compound & case & method & remark & result \\
\hline
C$_{2}$H$_{5}$ on CH$_{2}$CHCH$_{2}$-precovered Rh(111) (3.0 CH$_{2}$CHCH$_{2}$/nm²) & simulation cell of 1.01 nm² in the surface plane & RPBE//rev-vdW-DF2 & the same calculation in rev-vdW-DF2 missed its lab check on clean surfaces & formation energy w.r.t. CH$_{4}$(g) + H$_{2}$(g) 2.18 eV; shift in adsorption energy vs. the clean surface (positive if weaker) 0.43 eV \\
CHC adsorbate on Ir(100) & - & RPBE//rev-vdW-DF2 & the same calculation in rev-vdW-DF2 missed its lab check & formation energy w.r.t. CH$_{4}$(g) + H$_{2}$(g) 2.34 eV \\
CH$_{2}$CH$_{2}$OH adsorbed on the MeCp-precovered Ru(0001) surface (1.9 MeCp/nm²) & simulation cell of 1.59 nm² in the surface plane & RPBE//rev-vdW-DF2 & the same calculation in rev-vdW-DF2 missed its lab check on clean surfaces & E$_{f}$ [CH$_{4}$(g)/H$_{2}$O(g)/H$_{2}$(g) reference] 2.71 eV \\